Simulation summary

formula  symmetry  system  functional  remark  result
Mn2FeMoO6  R3  N substituting for O (site 1 of 2), 1 in 24  r²SCAN  doubtful: the cell isn't fully relaxed  average DOS within approximately ±0.4 eV of the Fermi level 0.328 states/eV per atom; spin polarization near E_F -39.70 %; total spin moment per cell 47 μ_B; largest local spin magnetic moment μ_spin 4.135 μ_B
TiTaNiAu  P4mm  (110) surface, 4.5 Å film  HSE06  -  average DOS within approximately ±0.2 eV of the Fermi level 0.454 states/eV per atom
AsS2  -  neutral S vacancy defect (next to 2 As) in a sheet, 30-atom supercell  LDA  doubtful  VBM depth below vacuum 5.64 eV
Nb2TaMo5W  Cm  -  PET-OMat-S (machine-learned potential)  -  Hill-averaged shear modulus G_H 85.25 GPa; Young's modulus (Voigt–Reuss–Hill average) 227.9 GPa; highest Γ-point phonon frequency of the simulation cell 250.8 cm^-1; mixing energy relative to Nb2TaW6 and Nb2TaMo6 in the C2/m structure -4.695 meV/atom; Hill-averaged Poisson ratio 0.337; v_L (polycrystal) 5.492 km/s
La4AgPdNi6As8  I-42m  -  PBEsol+DMFT  -  largest long-lived d-shell local moment in the paramagnetic state 0.128 μ_B; maximum instantaneous local moment of a d shell 0.997 μ_B; effective mass enhancement 1.265
indium gallium arsenide In3Ga2As5  C2  -  HSE06  -  theoretical widest band gap in the vicinity of the Fermi level 0.686 eV; theoretical energy of the lowest unoccupied state relative to the highest occupied state 0.686 eV
intermetallic Zr2MoCu  -  (110)-oriented film, ca. 7 Å thick, outermost copper exchanged for nickel  PBEsol  -  E_vac − E_F 4.22 eV
(11-20)-oriented intermetallic Ru2PtNiAl4 surface  R-3m  film thickness 10.5 Å  HSE03  -  theoretical band gap 0.00 eV